Computed values

Sn substituting for Bi in InBi in P4/nmm (6.25% Sn) was studied in PBEsol, where its density of states within about 0.4 eV of the Fermi level equals 0.382 states/eV per atom.

Within rev-vdW-DF2, orthorhombic TiGeSi in Imm2 is found to have a density of states within about 0.4 eV of the Fermi level of 0.580 states/eV per atom.

cubic Si$_4$Ge$_3$C in P$\bar{4}$3m was studied in LDA, where its density of states within about 0.4 eV of the Fermi level equals 0.104 states/eV per atom.

Within PBEsol, N-site S (site 2 of 2) in δ3-molybdenum mononitride (substituted fraction x = 1/16) is found to have a density of states within about 0.4 eV of the Fermi level of 0.428 states/eV per atom.

Within revTPSS, a neutral missing Sb atom in dyscrasite (Ag$_3$Sb) in Pmm2 (supercell of 32 atoms) is found to have a density of states within about 0.4 eV of the Fermi level of 0.326 states/eV per atom.

A15 V3Sn in Pm-3n was studied in MS2 (remark: doubtful), where its density of states within about 0.4 eV of the Fermi level equals 1.089 states/eV per atom.

Hf4CN3 in Pm-3m was studied in LDA (remark: doubtful), where its density of states within about 0.4 eV of the Fermi level equals 0.256 states/eV per atom.

Al-site Hg in cubic Li$_2$PdAl in F$\bar{4}$3m (substituted fraction x = 1/8) was studied in PBE, where its density of states within about 0.4 eV of the Fermi level equals 0.381 states/eV per atom.

Within PBEsol, In2Al2N3P in Pmm2 is found to have a density of states within about 0.4 eV of the Fermi level of 0.077 states/eV per atom.

Within r2SCAN+SOC, CuZnS2 in P3m1 (under +2% of biaxial strain in the (0001) plane) is found to have a density of states within about 0.4 eV of the Fermi level of 0.505 states/eV per atom.

D022 titanium trialuminide was studied in r2SCAN+rVV10, where its density of states within about 0.4 eV of the Fermi level equals 0.412 states/eV per atom.

Within LDA, Al-site In (next to 7 Al and 5 Ti) in orthorhombic titanium aluminide in Pmmm (substituted fraction x = 1/12) is found to have a density of states within about 0.4 eV of the Fermi level of 0.969 states/eV per atom.

InGa2BP4 in P3m1 was studied in PBE, where its density of states within about 0.4 eV of the Fermi level equals 0.057 states/eV per atom.

Ti-site Zr (next to 4 Mo, 6 Si and 2 Ti) in orthorhombic ordered TiW$_{0.5}$Mo$_{0.5}$Si$_2$ in Pmm2 (substituted fraction x = 1/8) was studied in r2SCAN, where its density of states within about 0.4 eV of the Fermi level equals 0.404 states/eV per atom.

Within PBE, Rh-site Cu in B2 rhodium aluminide in Pm$\bar{3}$m (substituted fraction x = 1/16) is found to have a density of states within about 0.4 eV of the Fermi level of 0.357 states/eV per atom.

Pt substituting for Ag in Ag in C2/m (6.25% Pt) was studied in PBE, where its density of states within about 0.4 eV of the Fermi level equals 0.284 states/eV per atom.

orthorhombic PdNiGe in Pmn2$_1$ was studied in PBEsol, where its density of states within about 0.4 eV of the Fermi level equals 0.394 states/eV per atom.

Within r2SCAN, hexagonal LiHg$_3$ in P6$_3$/mmc (biaxially strained by +1.2% in the (0001) plane) is found to have a density of states within about 0.4 eV of the Fermi level of 0.285 states/eV per atom.

Fe2TiO5 in Cmcm was studied in PBE (remark: not the ground state; doubtful), where its density of states within about 0.4 eV of the Fermi level equals 0.299 states/eV per atom.

Within TPSS, W substituting for Mo in Mo2C in Pbcn (12.5% W) is found to have a density of states within about 0.4 eV of the Fermi level of 0.532 states/eV per atom.

Within TPSS, AuInO2 in R-3m is found to have a density of states within about 0.4 eV of the Fermi level of 0.174 states/eV per atom.

Within PBEsol, Fe-site Ni in filled skutterudite LaFe$_4$P$_{12}$ (doped with 12.5% nickel) is found to have a density of states within about 0.4 eV of the Fermi level of 0.053 states/eV per atom.

Within PBE, rhombohedral Ta$_8$C$_5$ in R$\bar{3}$m is found to have a density of states within about 0.4 eV of the Fermi level of 0.418 states/eV per atom.

Within PBEsol, W-site In (site 1 of 2) in trigonal ordered Mo$_{0.5}$W$_{0.5}$N in P3m1 (substituted fraction x = 1/8) is found to have a density of states within about 0.4 eV of the Fermi level of 0.359 states/eV per atom.